Experimentally, unstrained Mn3Ge (D0_22, I4/mmm) has a saturation moment per atom of 0.23 μB (298 K, composition Mn3.4Ge). DFT-PBEsol gives D019 Mn3Ge ([0001] axis strained uniaxially by +0.75%) a net magnetic moment of 1.12 μB per atom.
MGGAC predicts that NpSn3 [P4/mmm] (+1% biaxial strain in the (100) plane) has a net magnetic moment of 0.00 μB per atom.
DFT-PBEsol predicts that PbNiC2O6 [R-3m] (at 7.5 GPa) has a net magnetic moment of 0.20 μB per atom.
DFT-r2SCAN gives Na2MoF6 [P-31m] ((10-10) biaxial strain, ε∥ = +1.5%, ε⊥ = 0) a net magnetic moment of 0.22 μB per atom.
DFT (LDA) gives RhNi2Pt2 [C2/m] (remark: doubtful: the smearing may have much effect on the result) a net magnetic moment of 0.16 μB per atom.
DFT-HSE06 gives PrVOSe2 [C2/m] (-1.5% biaxial strain in the (001) plane, other dimensions held) a net magnetic moment of 0.80 μB per atom.
rVV10 gives MnRe2O8 (manganese perrhenate) [P-3m1] (ε_biax = +0.5% in the (0001) plane) (remark: not the ground state) a net magnetic moment of 0.45 μB per atom.
DFT-PBEsol predicts that FeCo4Pt [P6/mmm] has a net magnetic moment of 1.62 μB per atom.
DFT (LDA) predicts that wurtz-kesterite Ag2FeSiS4 (two-up, two-down spin sequence) has a net magnetic moment of 0.00 μB per atom.
DFT-r2SCAN predicts that Mn3Co4Ga [I4/mmm] has a net magnetic moment of 1.55 μB per atom.
DFT-r2SCAN gives FeMnS3 [P21/m] a net magnetic moment of 0.83 μB per atom.
WC predicts that Co2PtNi3 [P3m1] has a net magnetic moment of 0.95 μB per atom.
OFR2 gives CoV [Pm-3m] a net magnetic moment of 0.97 μB per atom.
MN15-L predicts that Na3Ag3Zn2NiO6 [P31m] has a net magnetic moment of 0.19 μB per atom.
r2SCAN+rVV10 gives Na2IrF6 (disodium hexafluoroiridate) [P-31m] (at p = 15 GPa) a net magnetic moment of 0.11 μB per atom.
DFT-r2SCAN gives Mn2Ge [P63/mmc] ([0001] axis strained uniaxially by -3%) a net magnetic moment of 1.81 μB per atom.
OFR2 gives GaMnIr2 [P4/mmm] (spins parallel) a net magnetic moment of 1.00 μB per atom.
DFT-r2SCAN predicts that MoCrSb4 [Cm] ((001) biaxial strain, ε∥ = +2.4%, ε⊥ = 0) has a net magnetic moment of 0.00 μB per atom.
mBEEF gives RuTi2O6 [P312] (ε_biax = -0.75% in the (0001) plane) a net magnetic moment of 0.22 μB per atom.
DFT-r2SCAN predicts that Zn3InFeO6 [R3m] has a net magnetic moment of 0.45 μB per atom.
AM05 gives RbCrSe2 [R-3m] (two-up, two-down spin sequence) a net magnetic moment of 0.00 μB per atom.
DFT-PBEsol predicts that Na4NiO4 [C2/m] has a net magnetic moment of 0.22 μB per atom.
DFT-r2SCAN predicts that YCu2O4 [I41/a] (ε_biax = +3% in the (001) plane) has a net magnetic moment of 0.14 μB per atom.
DFT-r2SCAN gives FeCo4Ni3 [Pmm2] a net magnetic moment of 1.54 μB per atom.